compound; system; theory; remark; length of the shortest hafnium–oxygen bond [Å]; longest Hf–O bond length [Å]; r(Hf_surf–Cl_ads) [Å]
clean m-HfO₂(001); "surface Hf atom (bonded to 6 O, and to Cl of the adsorbate; 1.2 Å below the adsorbate-free surface's top heavy atom) beside intact adsorbed TaCl5, surface concentration Γ = 0.95 nm⁻²"; r2SCAN+rVV10; "the surface is metastable, as it has a lower form; at best metastable, as a reacted form is lower"; 2.00; 2.26; 2.98